compound & symmetry & case & functional & remark & result \\
\hline
gaseous FSO3H & - & name: fluorosulfonic acid & binary-encounter-Bethe (BEB) theory on Hartree-Fock orbitals with an ωB97M-V threshold & not checked against measurements & ⟨σ_ion v⟩ for Maxwellian electrons at kT_e = 2 eV 2.1e-17 m³/s; ⟨σ_ion v⟩ for Maxwellian electrons at kT_e = 3 eV 3.1e-16 m³/s; ⟨σ_ion v⟩ for Maxwellian electrons at kT_e = 5 eV 3.5e-15 m³/s; ⟨σ_ion v⟩ for Maxwellian electrons at kT_e = 10 eV 2.8e-14 m³/s \\
initially bare Si(100), with buckled dimers (p(2×2)), after adsorbing 5.1 HF per nm² & - & 1.18 nm² cell & r2SCAN+rVV10 & a rebuilt layer, which a real surface needn't reach; this method missed its lab check on level shifts & HOMO level of the slab relative to vacuum -5.79 eV; slab EC relative to the vacuum level -4.39 eV \\
amorphous In-Ga-Zn-O (In:Ga:Zn = 4:1:1) & - & O atom (neighbours Zn at 1.94 Å (which has 5 O), In at 2.04 Å (6 O), In at 2.05 Å (5 O); 3.16 Å from the defect) at an O vacancy (charge 0; the missing O was bonded to 3 In and 1 Zn; nearest metals In at 1.9 Å, In at 2.0 Å, In at 2.4 Å, Zn at 2.7 Å and Ga at 3.6 Å) & LAK on r2SCAN geometries & such values missed their lab check; a learned potential made the glass; it may ionize in a larger cell & C_Q(¹⁷O) 4.39 MHz; asymmetry ηQ of the quadrupole coupling tensor 0.11 \\
amorphous silicon oxycarbide with 9% C and no H (modelled as Si42C10O64) & - & one Ar atom & PBE0-D3(BJ) on r2SCAN+rVV10 geometries & not checked against measurements; the glass is a bond-switching model & median lowest-site insertion energy E_ins (5 cells, free-gas reference, negative = bound) -0.26 eV \\
Cr-substituted AlN in the rocksalt structure (Cr cation-site fraction 16.7%) & - & 0 GPa, Al40Cr8N48 quasirandom supercell, single configuration & HSE06 on r2SCAN+rVV10 geometries & this method missed its lab check; an electronic state is unsure & theoretical band-gap energy (counting any defect levels) 3.37 eV \\
W & Im-3m & [1-10]-oriented step edge on the (110) face, unreconstructed, monatomic step, from vicinal (7 7 -2), terrace width 11.1 Å & PBEsol & - & decrease in step formation energy per step period upon structural relaxation 437 meV; additional missing neighbours per period along the step compared with the terraces (within 3.28 Å) 4; period along the step edge 4.46 Å; step height 2.23 Å \\
Zr2Al2O7 in the amorphous state & - & reaction Al-O + NH3 → Al-NH2 + H-O of one molecule with one Al-O bond, at a representative 1.96 Å Al–O bond, with the attacked Al coordinated by 5 O, and the leaving O by 1 Al and 2 Zr at 102° and 139° to that bond & r2SCAN on r2SCAN+rVV10 geometries & not checked against measurements; a learned potential made the glass; other bonds change too; the search is unsure in glasses with a metal & energy of the molecular precursor state relative to the gas-phase molecule plus the empty glass 1.47 eV \\
amorphous In-Ga-Zn-O (In:Ga:Zn = 3:2:1) & - & In atom (bonded to 4 O; to 5 O without the defect; 2.58 Å from the defect) at an O vacancy holding one H (charge +1; as H on metal; the missing O was bonded to 3 In and 1 Ga; nearest metals In at 1.9 Å, In at 2.2 Å, In at 2.6 Å, Ga at 2.7 Å and In at 3.8 Å) & LAK on r2SCAN geometries & such values missed their lab check, which had only other elements; a learned potential made the glass & ¹¹⁵In NQCC (C_Q) 190 MHz \\
monoclinic HfO2 & P21/c & Al on Hf's site, charge +1, spin 1, about C1 symmetry, nucleus: O with 3 Hf at 2.03 to 2.18 Å, 2.71 Å from the atom with the most spin & HSE06 & a lower, rearranged state exists & smallest-magnitude principal value of the ¹⁷O hyperfine tensor -0.96 MHz; ¹⁷O A-tensor eigenvalue of intermediate magnitude -1.50 MHz; oxygen-17 hyperfine interaction tensor eigenvalue farthest from zero -14.5 MHz; core-polarization contribution to the ¹⁷O isotropic hyperfine coupling constant 3.86 MHz \\
diffusion of the Si vacancy along the coincidence interface of Si-terminated NiSi2(111) with Ti-terminated TiN(111) & - & 7:12 coincidence cell, rotation angle 10.9°, TiN strained by -2.8% and -2.8% & PBEsol & the same calculation in r2SCAN missed its lab check; an idealized interface & migration barrier along [-101] 1.36 eV; migration barrier along [1-21] 1.36 eV; lowest activation energy for migration along the boundary minus that in the bulk 0.11 eV; migration barrier in the easiest direction minus the bulk's, plus the segregation energy 0.15 eV \\
P21/c ZrO2 with 9.38% of the cations replaced by Sr, charge-balanced by O vacancies at 4.69% site concentration & - & 0 GPa, Zr29Sr3O61 quasirandom supercell, single configuration & PBEsol & not checked against measurements & shortest pseudocubic lattice parameter 5.186 Å; intermediate edge length of the pseudocubic cell 5.216 Å; maximum pseudocubic lattice parameter 5.343 Å \\
p-OSG (SiCOH) with 2 CH3 per 3 Si (cell composition Si27C18O45H54) & - & one triplet O2 molecule, at one supercell's bottleneck, with a closest O–H contact of 2.92 Å and its centre 2.96 Å from the nearest atom of the empty host & r2SCAN+rVV10 & the glass is a bond-switching model; the search can miss sites where the gas takes an electron or reacts; a lower path may be missing; the top is approximate, as no saddle converged & jump length across the barrier 1.8 Å; maximum net host-atom displacement Δr_max for the jump 0.1 Å; saddle-point energy of that single hop relative to its higher-energy endpoint (lower-precision settings) 0.00 eV; single-hop migration barrier from the deeper site (coarser settings) 0.01 eV \\
gas-phase reaction BH2(OiPr) → BH2 + OiPr & - & - & PBE0-D3(BJ) & - & reactant B-O distance to the leaving group 1.337 Å; cumulative Wiberg-Mayer bond order of the leaving ligand to the remaining fragment 1.31; inverse compliance constant of the breaking bond 711 N/m; q_Bader(leaving ligand) in the reactant -0.77 e; vertical bond dissociation energy, electronic energy only 607 kJ mol⁻¹ \\
CuSe2 & Pa-3 & r2SCAN structure & LAK & - & specific Sharvin conductance, (001) plane 0.466 ×10¹⁵ S/m²; specific Sharvin conductance, (110) plane 0.484 ×10¹⁵ S/m²; specific Sharvin conductance, (111) plane 0.508 ×10¹⁵ S/m² \\
amorphous In-Ga-Zn oxide (In:Ga:Zn = 3:1:1) & - & Zn atom (neighbours O at 1.88, 1.90, 2.06 and 2.09 Å; H at 2.04 Å; nearest metal Zn at 2.76 Å; 2.04 Å from the defect) at interstitial H (charge 0; as H on metal; nearest metals Zn at 1.7 Å, Zn at 2.0 Å, In at 2.9 Å, In at 3.0 Å and In at 3.2 Å) & HSE06 on r2SCAN geometries & a learned potential made the glass; the structure isn't a minimum in HSE06; the isotropic part lacks core polarization; this form is never the stable one in HSE06 & zinc-67 isotropic hyperfine constant -25.2 MHz; ⁶⁷Zn hyperfine coupling Axx (smallest-magnitude principal value) -21.7 MHz; ⁶⁷Zn HFC tensor principal value of intermediate magnitude -25.0 MHz; ⁶⁷Zn HFC tensor principal value of greatest magnitude -29.0 MHz \\
adsorbate-free Cu(111) & - & Hf atom (bonded to 2 Cl and 10 C) of intact adsorbed HfCp2Cl2, adsorbed at an areal density of 1.14/nm² & PBEsol ΔSCF on r2SCAN+rVV10 geometries & not checked against measurements; a charge-transfer final state, so the main line may lie higher; less sure for a transition metal in a compound & core-level Hf 4f7/2 binding-energy shift (relative to Hf bonded to 2 Cl and 10 C in gaseous HfCp2Cl2, after adding the adsorbate-free surface's work function) -0.99 eV \\